formula  case  functional  remark  intensity-weighted ⟨ν̃_harm⟩ [cm-1]
α-cristobalite SiO2(101) with 4.9 single silanols per nm²  band of the Si-O stretch of OH bonded to Si (mixed with the motion of the slab's own bonds; 2 modes per cell) at the reacting site before the step O-HfCl3* + tBuOH → O-HfCl2(OtBu)* + HCl (earlier: HfCl4 binds at O-H and loses Cl as HCl), 1.6 nm² cell  rev-vdW-DF2  such values missed their lab check in r2SCAN+rVV10  957